[r2SCAN+U] monoclinic KFeCr2O7(O2) in P2_1/m: magnetic moment per atom = 0.38 μ_B/atom